First-principles data

compound & symmetry & method & result \\
\hline
ordered MgSe0.125Te0.875 & Pmm2, No. 25 & HSE06 & Voigt–Reuss–Hill shear modulus 13.93 GPa; Hill-averaged Young's modulus 37.25 GPa; ν_VRH 0.337; aggregate compressional wave velocity VP 3.918 km/s; polycrystalline transverse sound velocity 1.941 km/s; ΘD (elastic) 202.7 K \\
ordered InP0.8Sb0.2 & I-4m2, No. 119 & PBEsol & Voigt–Reuss–Hill shear modulus 28.41 GPa; Hill-averaged Young's modulus 73.64 GPa; c11 104.3 GPa; c12 29.76 GPa; c13 47.47 GPa \\
Ta16Cu2Au2AlGa3 & I422, No. 97 & PET-MAD-S 1.6 (machine-learned potential) & Voigt–Reuss–Hill shear modulus 101.5 GPa; Hill-averaged Young's modulus 259.3 GPa; frequency of the highest optical mode at Γ in the computed cell 393.9 cm⁻¹; mixing enthalpy with respect to P422 Ta8CuAuGa2 and P422 Ta8CuAuAl2 3.339 meV per atom; ν_VRH 0.277; aggregate compressional wave velocity VP 4.694 km/s \\
Hf3Co6B3Si2Ge & Fmm2 & PET-OMat-S (machine-learned potential) & Voigt–Reuss–Hill shear modulus 116.6 GPa; Hill-averaged Young's modulus 294.2 GPa; frequency of the highest optical mode at Γ in the computed cell 542.7 cm⁻¹; mixing enthalpy with respect to I4mm HfCo2BSi and I4mm HfCo2BGe 2.748 meV per atom; ν_VRH 0.262; aggregate compressional wave velocity VP 6.072 km/s \\
Cu3AgAl4O8 & R-3m & MACE-MPA-0 (machine-learned potential) & Voigt–Reuss–Hill shear modulus 72.93 GPa; Hill-averaged Young's modulus 190.5 GPa; c11 277.6 GPa; c12 87.13 GPa; c13 79.70 GPa; c33 458.2 GPa \\
K2CuCoH6 & P-3m1 & PBEsol & Voigt–Reuss–Hill shear modulus 16.82 GPa; Hill-averaged Young's modulus 42.49 GPa; c11 46.24 GPa; c12 14.67 GPa; c13 1.58 GPa \\
Ti3Co2Au3 & P-62m & PET-OMat-S (machine-learned potential) & Voigt–Reuss–Hill shear modulus 59.13 GPa; Hill-averaged Young's modulus 157.4 GPa; c11 263.9 GPa; c12 127.1 GPa; c13 108.3 GPa; c33 202.8 GPa \\
FeTa2S6 & Cm & r²SCAN+D3(BJ) & Voigt–Reuss–Hill shear modulus 30.03 GPa; Hill-averaged Young's modulus 75.68 GPa; ν_VRH 0.260 \\
RbAg2Cl3 & Immm & MACE-MPA-0+D3(BJ) (machine-learned potential) & Voigt–Reuss–Hill shear modulus 7.84 GPa; Hill-averaged Young's modulus 21.27 GPa; ν_VRH 0.356; aggregate compressional wave velocity VP 2.866 km/s; polycrystalline transverse sound velocity 1.354 km/s; ΘD (elastic) 152.4 K \\
tin sesquiselenide & Pnma, No. 62 & PBEsol & Voigt–Reuss–Hill shear modulus 14.68 GPa; Hill-averaged Young's modulus 37.83 GPa; ν_VRH 0.288; aggregate compressional wave velocity VP 2.836 km/s; polycrystalline transverse sound velocity 1.547 km/s; ΘD (elastic) 174.1 K \\
LiCuAg3Zn4 & Imm2 & SevenNet-0 (machine-learned potential) & Voigt–Reuss–Hill shear modulus 11.41 GPa; Hill-averaged Young's modulus 32.64 GPa; frequency of the highest optical mode at Γ in the computed cell 315.7 cm⁻¹; mixing enthalpy with respect to I4/mmm LiAg4Zn4 and I4/mmm LiCu4Zn4 12.64 meV per atom; ν_VRH 0.431; aggregate compressional wave velocity VP 3.449 km/s \\
La2GaTe & Cmcm, No. 63 & SevenNet-l3i5 (machine-learned potential) & Voigt–Reuss–Hill shear modulus 15.81 GPa; Hill-averaged Young's modulus 42.57 GPa; ν_VRH 0.347; aggregate compressional wave velocity VP 3.278 km/s; polycrystalline transverse sound velocity 1.587 km/s; ΘD (elastic) 168.3 K \\